Simulation summary

Calculations on diffusion of the pair of substitutional Si and a vacancy on Al sites along the Σ5 (310)[001] symmetric tilt grain boundary in θ-CuAl2 with GGA-PBEsol (remark: not checked against measurements) yield a defect formation energy at the boundary minus that of the same defect in bulk CuAl2 of -1.07 eV.